{"formula": "single Ca atom on free-standing monolayer 1H-MoSe₂ with a single Mo vacancy", "case": "adsorbed state, relaxed", "xc": "r²SCAN+rVV10", "Bader charge of Ca [e]": 1.46, "Hirshfeld spin moment of Ca [μ_B]": 0.01, "spin moment of the whole cell (N↑ − N↓) [μ_B]": 2, "d_min(Ca–Se) [Å]": 2.67}